DFT results

At the B2GP-PLYP-D3(BJ)//ωB97X-D3(BJ) level, the gas-phase dissociative ionization e⁻ + InMe2(vinyl) → InMe(vinyl) + CH3⁺ + 2 e⁻ (remark: not checked against measurements) shows a thermochemical threshold energy at 0 K of 12.43 eV.
At the B2GP-PLYP-D3(BJ)//ωB97X-D3(BJ) level, the gas-phase dissociative ionization e⁻ + AlH2(NEtMe2) → AlH2 + NEtMe2⁺ + 2 e⁻ (remark: not checked against measurements) shows a thermochemical threshold energy at 0 K of 8.74 eV.